Calculated properties

Compound & System & Method & Remark & Segregation energy from a substitutional site in bulk Si (negative if bound) [eV] \\
\hline
B substituting for Si at the Σ9 (221)[1-10] symmetric tilt grain boundary in diamond-cubic Si & substituting for Si 2.9 Å from the boundary plane, charge -1, one solute atom per 1.33 nm² & r²SCAN & not checked against measurements; no finite-size charge correction & 0.03 \\